DFT results

| formula | case | method | result |
|---|---|---|---|
| tetragonal MoSi₂(112) slab with one atom of its terminating Si plane replaced by Rh | Rh displaced from the lattice site after relaxation | rev-vdW-DF2 | height h of Rh above the top atoms of the bare surface 0.04 Å; off-site displacement of Rh 0.84 Å; distance between Rh and the closest Si atom 2.33 Å; distance between Rh and the closest Mo atom 2.60 Å; net Bader charge of Rh -0.78 e; maximum host-atom displacement 0.84 Å |
| Rh_Ni defect 0.2 Å beneath the Al/Ni-terminated (110) surface of NiAl | - | rev-vdW-DF2 | height h of Rh above the top atoms of the bare surface -0.12 Å; off-site displacement of Rh 0.07 Å; distance between Rh and the closest Al atom 2.47 Å; distance between Rh and the closest Ni atom 2.88 Å; net Bader charge of Rh -2.23 e; maximum host-atom displacement 0.04 Å |